First-principles data

NiCu₂GeO₅ (C2/m, #12) by r2SCAN+U (remark: the magnetic order is undecided) -> net moment 0.22 μB/atom
BaSi4O9 (P-6c2) by r2SCAN+rVV10 -> net moment 0.00 μB/atom
Y2SiI2 (R-3m) by r2SCAN+D4 -> net moment 0.00 μB/atom
Hf₃Te₂ (I4/mmm, #139) by rev-vdW-DF2 -> net moment 0.00 μB/atom